Simulation summary

formula & system & functional & remark & quadrupole coupling C_Q of ⁶⁷Zn [MHz] \\
\hline
amorphous In-Zn oxide (In:Zn = 1:5) & Zn atom (bonded to 4 O at 1.96 to 2.01 Å), defect-free, quenched sample 6 & HSE06 on r²SCAN geometries & such values missed their lab check; a learned potential made the glass & 14.4 \\